Compound	Case	Theory	Remark	Result
hydroxylated (101) face of α-cristobalite SiO2 with 4.9 OH nm⁻² present as single silanols	band of the bend of OH bonded to Si (mixed with the Si-O stretch of OH bonded to Si; motion of the slab's own bonds; the lower in wavenumber of 2 such; 3 modes per cell) at the reacting site after the step O-HfCl3* + glycol → O-HfCl2(OCH2CH2OH)* + HCl (earlier: HfCl4 binds at O-H and loses Cl as HCl), cell area 1.6 nm²	DFT-PBEsol	such values missed their lab check in r2SCAN+rVV10; another conformer than in r2SCAN+rVV10; the product may have lower forms	harmonic wavenumber (intensity-weighted mean) 867 cm-1
hydroxylated m-HfO2(-111) (2.3 terminal OH and 2.3 μ-OH per nm²)	band of the symmetric Si-Cl stretch of Cl bonded to Si (mixed with the Hf-O stretch of O bonded to Hf and Si; Si-Si stretch of Si bonded to three Cl and Si; the higher in wavenumber of 2 such; one mode per cell) at the reacting site after the step O-H* + Si2Cl6 → O-Si(SiCl3)Cl2* + HCl (SiCl3 = trichlorosilyl), cell area 1.3 nm²	DFT-PBEsol	such values missed their lab check in r2SCAN+rVV10; the product may have lower forms	harmonic wavenumber 514 cm-1